LiCrF3 [No. 65]
functional: r2SCAN
magnetic moment per atom: 0.0 μ_B/atom

ordered In0.5Al0.5F2 [No. 127]
functional: r2SCAN
magnetic moment per atom: 0.0 μ_B/atom

NaV4O8 [No. 14]
functional: r²SCAN+U
remark: the magnetic order is undecided
magnetic moment per atom: 0.4 μ_B/atom

Y3Pd4 [No. 148]
functional: r2SCAN
magnetic moment per atom: 0.0 μ_B/atom